First-principles data

We ran harmonic transition-state theory on rev-vdW-DF2 on the reaction N2H4* → 2 NH2* on Ru(0001) precovered with 5.9 CH3 per nm² (1.02 nm² cell) (remark: this method missed its lab check on clean surfaces' barriers; any barrier to entering the layer is left out) and found that its log10 of the reactive sticking probability at 300 °C, assuming no blocking by the layer is 0.0.
When the formation of Co(CH2CHCH)(CO)3* and H* from Co(CH2CHCH2)(CO)3* on the Co/Si-terminated CoSi(100) slab with Cl preadsorbed at an areal density of 6.4 nm⁻² (slab area 1.56 × 10⁻¹⁴ cm² per cell) is calculated with rev-vdW-DF2 (remark: this method missed its lab check on clean surfaces' barriers; the barrier may be too high, as the path starts above the reactants' lowest state; the surface itself rearranges; the layer rearranges into a higher form than its reference, and a lower one may exist), the coverage-induced shift of the transition-state energy from its clean-surface value, both relative to the gas phase is 1.58 eV.